First-principles data

With r2SCAN-D4//ωB97X-D3(BJ), we obtain for the reaction RuH(g) + e⁻ → Ru⁺(g) + H⁻(g) + e⁻ (remark: not checked against measurements; includes a large, rough spin-orbit shift; an atom's spin-orbit lowering may be too small) a minimum energy thermochemically required for the reaction at 0 K of 9.54 eV.
With r2SCAN+rVV10, we obtain for the band of the bend of SiH bonded to three Si (the higher in wavenumber of 2 such; one mode per cell) at the reacting site after the step BH3(g) → BH2* + H* (at the two atoms of one dimer (bare Si and bare Si)) on clean Si(001)-(2×1) surface (2.4 nm² surface cell) (remark: the product may have lower forms) a harmonic frequency of 620 1/cm and a harmonic wavenumber after deuteration (H → D) of 457 1/cm.
Calculations on an In atom (bonded to 6 O; 3.20 Å from the defect) at interstitial H (charge -1; as a hydroxyl; nearest metals In at 2.5 Å, Zn at 2.6 Å, In at 2.7 Å, In at 2.7 Å and In at 3.0 Å) in amorphous multicomponent oxide with In, Ga and Zn cations in a mole ratio of 4:1:1 with r2SCAN (remark: not checked against measurements; a learned potential made the glass; it may ionize in a larger cell; metals trap two of the electrons, and in HSE06 such forms are almost never as stable as charge +1; without the cell's charged background, about 0.2 eV higher per unit of positive charge; with the core hole its sign may differ) yield an initial-state ΔBE(In 1s) vs. the In mean in the defect-free film of -0.13 eV and an In 1s BE shift (initial state only, same atom, defective minus pristine) of 0.07 eV.
Calculations on the dissociative (e,2e) reaction of gas-phase NHF leading to neutral NF and the H⁺ ion with ωB97M-V//ωB97X-D3(BJ) (remark: not checked against measurements) yield a minimum energy thermochemically required for the reaction at 0 K of 16.63 eV.
With r2SCAN, we obtain for an In atom (bonded to 6 O at 2.08 to 2.41 Å) in amorphous InGaZnO4 quenched at 3 K/ps (defect-free quenched configuration #5) (remark: such values missed their lab check, which had only other elements; a learned potential made the glass) a ¹¹⁵In quadrupolar coupling constant C_Q of 240 MHz and an electric field gradient asymmetry parameter of 0.60.
With ωB97M-V//PBE0-D3(BJ) in PySCF, we obtain for the gas-phase reaction SiFI3 → SiFI2 + I a molar enthalpy of reaction at 298 K of 281.9 kJ/mol.
Calculations on the gas-phase reaction Al(tBu)3 + H2O → Al(tBu)2(OH) + isobutane with r2SCAN-D4//PBE0-D3(BJ) (remark: not checked against measurements; the reactants first form a complex; the barrier from the reactants' complex may be much higher) yield a one-step barrier height in enthalpy at 298 K with respect to the free reactants of -38.1 kJ/mol.
With LAK, we obtain for interstitial F in a stack of amorphous HfO2 and amorphous SiO2 between TiN(001) electrodes with 1.7 more O per nm² (1.8 Å from the electrode's outer plane at interface 1 (with the amorphous HfO2), 8.6×10¹³ per cm²) (remark: one site in one model) a number of electrons the electrode gains from the defect, from Bader analysis of -0.58 and a Bader partial charge of F of -0.79 e.
Calculations on interstitial Si in zinc-blende GaAs (F-43m) with r2SCAN (remark: the guest may have taken a host atom's site) yield a Q_Bader(Si), q = 0 of -0.03 e.
Calculations on an In atom (with a share of the trapped electrons; neighbours O at 2.11, 2.20, 2.20, 2.22 and 2.49 Å; nearest metal In at 2.84 Å; 2.12 Å from the defect) at an O vacancy (charge 0; the missing O was bonded to 3 In and 1 Ga; nearest metals In at 2.0 Å, In at 2.1 Å, In at 2.3 Å, Ga at 2.6 Å and In at 3.5 Å) in amorphous multicomponent oxide with In, Ga and Zn cations in a mole ratio of 5:1:3 with HSE06 ΔSCF on r2SCAN geometries (remark: not checked against measurements; a learned potential made the glass; it may ionize in a larger cell) yield a core-electron binding energy shift ΔCEBE of In 3d from the In mean in the defect-free film of -0.43 eV.
With r2SCAN+rVV10, we obtain for (ethylcyclopentadienyl)(pyrrolyl)ruthenium adsorbed on amorphous SiO2 with 4.1 OH per nm² (1.45 nm² cell) (remark: not checked against measurements; one patch of a glass that a learned potential made; the slab has a lower form) a molecular adsorption energy (negative if bound) of -1.49 eV.
With r2SCAN, we obtain for a freestanding [100]-oriented nanowire, 0.78 nm in diameter, of tantalum phosphide (I41md) (wire stoichiometry Ta5P5, 10 atoms in the 1D unit cell, temperature 300 K, axial current flow) (remark: not checked against measurements; very sensitive to the Fermi level) a ballistic conductance Gb of 2.48 G₀, a ballistic conductance per unit area of 0.405 ×10¹⁵ S/m², a ratio of ballistic conductance per cross-sectional area to that of the bulk of 7.94 and a conductivity relative to bulk at the same constant relaxation time of 7.42.
With harmonic transition-state theory on rev-vdW-DF2, we obtain for the surface reaction CH2CHCHCH2O(ads) + O(ads) → CH2CHCCH2O(ads) + OH(ads) on Ru(10-11) (remark: this method missed its lab check on barriers) a log10 of the forward rate constant in s⁻¹ at 200 °C, per site at unit coverages of 1.7, a log10 of the forward rate constant in s⁻¹ at 300 °C, per site at unit coverages of 3.8, a log10 of the forward rate constant in s⁻¹ at 400 °C, per site at unit coverages of 5.2 and a lg(k_rev/s⁻¹) at 300 °C, site-normalised, unit coverages of 4.6.
With r2SCAN+rVV10, we obtain for the reaction NH3(g) + CH3* → NH2* + CH4(g) (exchange with a surface group; the molecule's H atom bonds to the surface group's C atom, and the rest of the molecule stays on the surface) at a surface Ga atom on GaN(0001) with co-adsorbed H on surrounding sites (3/4 ML H, with an H-terminated Ga neighbour, 1.05 nm² supercell) (remark: not checked against measurements) a forward reaction barrier from the adsorbed state of 1.50 eV, a ΔETS with reactants at infinite separation as reference of -0.47 eV and a reverse activation energy from the adsorbed products of 0.22 eV.
With scalar-relativistic r2SCAN, we obtain for a single gas-phase pair of neutral Cu and Bi atoms (Φ = V/VC, with VC the bare-nucleus Coulomb repulsion, lowest electronic state found) (remark: not checked against measurements) a screening function φ(0.8 Å) of 0.0120, a screening function φ(0.9 Å) of 0.00835 and a screening function φ(1 Å) of 0.00581.
With r2SCAN, we obtain for Ru at the Σ11 symmetric tilt grain boundary of bcc Mo with boundary plane (332) and tilt axis [1-10] (solute replacing Mo at 3.8 Å from the GB plane, coverage of 1 atom per 0.93 nm²) (remark: this method missed its lab check) a ΔE_seg (bulk Mo substitutional reference, negative = exothermic segregation) of -0.22 eV.
Calculations on the gas-phase reaction Ti(SMe)4 → Ti(SMe)3 + SMe with PBE0-D3(BJ) yield an interatomic distance from titanium to the sulfur atom of the leaving ligand in the reactant of 2.283 Å, a total WMBO to the leaving ligand of 1.05, a relaxed force constant (1/compliance constant) of the scissile bond of 191 N/m, a net Bader charge on the leaving group in the reactant of -0.47 e and an electronic dissociation energy to frozen fragments of 333 kJ/mol.
Calculations on one N2 molecule in hydrogenated amorphous silicon carbonitride (a-SiCN:H, 21 at.% H, Si46N32C26H28 cell) (static, min.-energy site, 1 cell, d(center–nearest atom) = 1.79 Å in pristine glass, min. contact d(N···H) = 2.41 Å) with r2SCAN+rVV10 (remark: the glass is a bond-switching model; bonds of the glass change; for the intact gas, which may also react with the glass; counted from a lower form of the glass) yield a total Bader charge of the molecule of -0.04 e, a guest molecule bond length of 1.114 Å, a maximum host-atom displacement of 3.20 Å and a distortion energy of the glass matrix of 0.01 eV.
Calculations on the reaction Ti(NMe2)4 → Ti(NMe2)3* + NMe2* (Ti(NMe2)4 = tetrakis(dimethylamido)titanium) on bare W(110) (1.13 nm² cell) with r2SCAN+rVV10 (remark: not checked against measurements) yield a ΔEr for forming the adsorbed products from the non-interacting reactants of -3.52 eV.
Calculations on Al_Ca–V_Ca defect complex in Al2Ca intermetallic (Fd-3m) with PBEsol + transition-state theory with r2SCAN vibrations (remark: the same calculation in r2SCAN missed its lab check on diffusion in compounds) yield a lg D of the migrating defect, D in cm² s⁻¹, 300 °C of -11.9.
Calculations on the reaction Ir(acac)(CO)2(g) + 9/4 N2H4(g) → Ir(s) + 4 CO(g) + 2 H2(g) + 9/4 N2(g) + 3 CH4(g) (acac: acetylacetonate) with r2SCAN+rVV10//rev-vdW-DF2 (remark: this method missed its lab check, putting depositions too far uphill) yield a reaction energy (electronic) of 1.14 eV, a ΔG at 200 °C with each gas at 1 bar of -5.27 eV, a ΔG at 300 °C with each gas at 1 bar of -6.38 eV and a ΔG at 400 °C with each gas at 1 bar of -7.49 eV.
Calculations on a single gas-phase pair of neutral O and Ta atoms (lowest state identified, spin-unrestricted SCF) with scalar-relativistic PBE0 (remark: unlike r2SCAN's) yield a twice the total spin projection (2S_z) at 0.8 Å of 3 and a twice the total spin projection (2S_z) at 1.1 Å of 3.
With HSE06, we obtain for germanium on the zirconium site in monoclinic zirconium oxide (charge +1, spin 1/2, about C1 symmetry, nucleus: O with 3 Zr at 2.14 to 2.21 Å, with the most spin) a ¹⁷O A-tensor eigenvalue of smallest magnitude of 68.3 MHz, a ¹⁷O A-tensor eigenvalue of intermediate magnitude of 68.8 MHz, a largest-magnitude principal value of the ¹⁷O hyperfine tensor of -286 MHz and a core-polarization contribution to the ¹⁷O isotropic hyperfine coupling constant of 101 MHz.
Calculations on the gas-phase dissociative ionization e⁻ + SiF3(dmp) → SiF2(dmp) + F⁺ + 2 e⁻ (dmp: 3-dimethylaminopropyl) with PBE0-D3(BJ)//ωB97X-D3(BJ) (remark: not checked against measurements) yield a minimum energy thermochemically required for the reaction at 0 K of 24.00 eV.